DFT results

Within LDA, a (010)-oriented Br2Li5N surface in Immm, #71 (14.9 Å slab) is found to have a calculated direct band gap of 1.525 eV.

Within LDA, ordered GaSe0.5S0.5 in Pm, #6 is found to have a calculated direct band gap of 1.031 eV.